According to DFT (r2SCAN), ordered Sc-for-Cu substitution (1 per 16 Cu sites) in Cu (Fm3̄m, #225) (Cu₁₅Sc, no net charge, symmetry Im-3m, stretched along [110], other stresses zero) has a stored elastic energy at 1% elongation of 0.5 meV per atom, a stored elastic energy at 2.5% elongation of 2.6 meV per atom, a stored elastic energy at 3.8% elongation of 5.3 meV per atom, a stored elastic energy at 4.4% elongation of 6.9 meV per atom, a stored elastic energy at 5% elongation of 8.6 meV per atom and a stored elastic energy at 6.2% elongation of 12.1 meV per atom.
According to DFT (r2SCAN), TaAl3 (I4/mmm) (D022 structure, in shear on (110) along [1-11], other stresses relaxed) has an E_strain at shear strain γ = 1.4% of 1.0 meV per atom, an E_strain at shear strain γ = 3.5% of 6.3 meV per atom, an E_strain at shear strain γ = 7% of 24.7 meV per atom, an E_strain at shear strain γ = 10.5% of 54.3 meV per atom, an E_strain at shear strain γ = 14% of 93.0 meV per atom and an E_strain at shear strain γ = 17.5% of 137.9 meV per atom.
According to DFT-PBEsol, Co (P6₃/mmc, #194) (under (0001)[11̄00] shear, all other stress components relaxed) has an E_strain at shear strain γ = 14% of 48.9 meV per atom.
At the DFT (r2SCAN) level, Nb (Im3̄m, #229) (under (112)[111̄] shear, all other stress components relaxed) (remark: the structure may change to another form before the highest stress) shows an E_strain at shear strain γ = 4.4% of 3.0 meV per atom, an E_strain at shear strain γ = 5.2% of 4.2 meV per atom, an E_strain at shear strain γ = 6.1% of 5.7 meV per atom, an E_strain at shear strain γ = 7% of 7.7 meV per atom, an E_strain at shear strain γ = 7.9% of 9.4 meV per atom and an E_strain at shear strain γ = 8.3% of 10.5 meV per atom.
At the DFT (r2SCAN) level, ordered Al-for-Ga substitution (1 per 8 Ga sites) in As1 Ga1 (F4̄3m, #216) (Ga₇AlAs₈ (F4̄3m), uncharged cell, pure shear stress on (111) along [112̄], other stresses zero) shows an E_strain at shear strain γ = 21% of 96.9 meV per atom, an E_strain at shear strain γ = 24.5% of 126.3 meV per atom, an E_strain at shear strain γ = 28% of 157.4 meV per atom, an E_strain at shear strain γ = 31.5% of 189.9 meV per atom, an E_strain at shear strain γ = 35% of 223.1 meV per atom and an E_strain at shear strain γ = 38.5% of 256.3 meV per atom.
At the DFT (r2SCAN) level, N1 Zr1 (Fm3̄m, #225) (uniaxial deformation normal to the (111) planes, Poisson effect suppressed) (remark: past the first instability in r2SCAN) shows a stored elastic energy at 36% elongation of 1378.2 meV per atom, a stored elastic energy at 39% elongation of 1565.4 meV per atom, a stored elastic energy at 42% elongation of 1757.2 meV per atom, a stored elastic energy at 45% elongation of 1951.7 meV per atom, a stored elastic energy at 48% elongation of 2146.6 meV per atom and a stored elastic energy at 51% elongation of 2339.5 meV per atom.
At the DFT (r2SCAN) level, Ru1 Si1 (Pm3̄m, #221) (under hydrostatic tension) (remark: past the first instability in r2SCAN) shows a strain energy at 6% mean linear strain of 278.6 meV per atom, a strain energy at 8% mean linear strain of 461.6 meV per atom, a strain energy at 10% mean linear strain of 672.4 meV per atom, a strain energy at 12% mean linear strain of 902.8 meV per atom, a strain energy at 14% mean linear strain of 1146.9 meV per atom and a strain energy at 16% mean linear strain of 1399.7 meV per atom.
At the DFT (r2SCAN) level, Al1 Ni1 (Pm3̄m, #221) (under (001)[100] shear, all other stress components relaxed) (remark: past the first instability in r2SCAN) shows an E_strain at shear strain γ = 19.2% of 168.5 meV per atom, an E_strain at shear strain γ = 21% of 197.2 meV per atom, an E_strain at shear strain γ = 22.3% of 218.5 meV per atom, an E_strain at shear strain γ = 24.5% of 254.1 meV per atom and an E_strain at shear strain γ = 28% of 304.8 meV per atom.